PBEsol gives Mg2CdZn4O7 [R3m] (-3% uniaxial strain along [0001]) a calculated bandgap energy of 0.53 eV.
r2SCAN0 predicts that Ti2PbCaO6 [P4mm] has a calculated bandgap energy of 4.30 eV.
HSE06 gives Ni2Pt5Co2Ru [P2/m] a calculated bandgap energy of 0.00 eV.
SCAN+rVV10 predicts that Al4In2P5Sb [P3m1] has a calculated bandgap energy of 0.57 eV.
SCAN+rVV10 predicts that Bi8Te3 [R-3m] (-3% uniaxial strain along [0001], other dimensions held) has a calculated bandgap energy of 0.00 eV.
HSE06 predicts that SnGe2Pb2 [Imm2] has a calculated bandgap energy of 0.00 eV.
evGW@r2SCAN gives PbCl2F [I4/mmm] a calculated bandgap energy of 2.93 eV.
HSE06 gives SnGe8C7 [P3m1] a calculated bandgap energy of 0.00 eV.
HSE06 gives GaAl2WHf2 [C2/m] ([001]–[010] shear strain: +4.5%) a calculated bandgap energy of 0.00 eV.
rSCAN gives Sn2GeSi [I-42d] a calculated bandgap energy of 0.30 eV.
HSE06 gives SrLi2Ag [Cmcm] a calculated bandgap energy of 0.00 eV.
HSE06 gives CoC6N6H3 [P-31m] a calculated bandgap energy of 6.68 eV.
HSE06 gives CdO [Fm-3m] ((001) in-plane biaxial strain of -1%) (remark: doubtful) a calculated bandgap energy of 0.84 eV. Experimentally, unstrained CdO (rocksalt, Fm-3m) has a band gap of 0.84 eV (300 K, indirect).
HSE06 gives Zr3Pb4O10 [I4/mmm] a calculated bandgap energy of 3.14 eV.
HSE06 predicts that LiAgIn2Se4 [I-4] has a calculated bandgap energy of 1.80 eV.
LDA gives SnS2 [P-6m2] (same cell size and shape as MoS2) a calculated bandgap energy of 0.00 eV. As measured, unstrained SnS2 (P-3m1) has a band gap of 2.2 eV (298 K, direct).